{"compound": "InSe", "system": "ultrathin sheet, 180°-twisted bilayer, Se-on-In stacking", "method": "PBEsol", "electron affinity χ [eV]": 4.5}
{"compound": "BiSbSe3", "system": "ultrathin sheet, 180°-twisted bilayer, Se-on-Bi stacking", "method": "PBE+D3(BJ)", "remark": "doubtful", "electron affinity χ [eV]": 5.0}
{"compound": "MoS2", "system": "ultrathin sheet, bilayer, one layer rotated by 180°, S directly above S", "method": "HSE06", "electron affinity χ [eV]": 3.9}
{"compound": "SnS2", "system": "ultrathin sheet, bilayer, 0° twist, S over deeper-lying S", "method": "LDA", "electron affinity χ [eV]": 5.4}
{"compound": "BiAsSe2Te", "system": "ultrathin sheet, 2L, parallel, top-layer Te over bottom-layer Se", "method": "r2SCAN", "remark": "doubtful", "electron affinity χ [eV]": 5.3}
{"compound": "HfS2", "system": "ultrathin sheet", "method": "LDA", "electron affinity χ [eV]": 5.4}
{"compound": "GaSe", "system": "sheet, two layers, turned 180°, Se over Se", "method": "HSE06", "electron affinity χ [eV]": 3.4}
{"compound": "MoSe2", "system": "sheet, two layers, turned 180°, Se over Mo", "method": "PBE+D3(BJ)", "electron affinity χ [eV]": 4.0}
{"compound": "ZrSSe", "system": "ultrathin sheet, 180°-twisted bilayer, Se-on-Zr stacking", "method": "HSE06", "remark": "doubtful", "electron affinity χ [eV]": 5.0}
{"compound": "WSeTe", "system": "sheet, two layers, turned 180°, Te over a hollow", "method": "rev-vdW-DF2", "remark": "doubtful", "electron affinity χ [eV]": 4.6}
{"compound": "CdInAlS4", "system": "ultrathin sheet", "method": "HSE06@PBE", "remark": "doubtful", "electron affinity χ [eV]": 3.8}
{"compound": "InTe", "system": "ultrathin sheet, parallel-stacked bilayer, Te on top of Te", "method": "HSE06", "electron affinity χ [eV]": 3.7}
{"compound": "Bi2Se3", "system": "ultrathin sheet, 2L, parallel, top-layer Se over bottom-layer Bi", "method": "PBE+D3(BJ)", "electron affinity χ [eV]": 5.0}
{"compound": "WSe2", "system": "ultrathin sheet, 2L, θ = 180°, Se-over-hollow registry", "method": "rev-vdW-DF2", "electron affinity χ [eV]": 3.8}
{"compound": "MoTe2", "system": "sheet, two layers, turned 180°, Te over Mo", "method": "r²SCAN+rVV10", "electron affinity χ [eV]": 3.9}
{"compound": "InGaSeTe", "system": "sheet, two layers, turned 180°, Se over Te", "method": "rev-vdW-DF2", "remark": "doubtful: the differences between the cells may be largely numerical noise or rounding", "electron affinity χ [eV]": 4.7}
{"compound": "Sb2Se2Te", "system": "ultrathin sheet, 180°-twisted bilayer, Se-on-Sb stacking", "method": "PBE+D3(BJ)", "remark": "doubtful", "electron affinity χ [eV]": 4.2}
{"compound": "In2SeS", "system": "sheet, two layers, parallel, Se over a hollow", "method": "HSE06@PBE", "remark": "doubtful", "electron affinity χ [eV]": 4.7}
{"compound": "GeSb2S4", "system": "sheet", "method": "rev-vdW-DF2", "remark": "doubtful", "electron affinity χ [eV]": 5.2}
{"compound": "Zn2PBr", "system": "ultrathin sheet, 180°-twisted bilayer, Br-on-Zn stacking", "method": "HSE06", "remark": "doubtful", "electron affinity χ [eV]": 3.6}
{"compound": "SnSSe", "system": "ultrathin sheet, 2L, parallel, top-layer S over bottom-layer Se", "method": "HSE03", "remark": "doubtful", "electron affinity χ [eV]": 5.0}
{"compound": "SbNbC2", "system": "ultrathin sheet, bilayer, one layer rotated by 180°, Sb directly above Sb", "method": "HSE03", "remark": "doubtful", "electron affinity χ [eV]": 5.5}
{"compound": "WSSe", "system": "ultrathin sheet, 2L, parallel, top-layer S over bottom-layer W", "method": "PBE", "remark": "doubtful", "electron affinity χ [eV]": 3.2}
{"compound": "AsSbSe2Te", "system": "sheet, two layers, parallel, Se over As", "method": "PBE+D3(BJ)", "remark": "doubtful", "electron affinity χ [eV]": 4.8}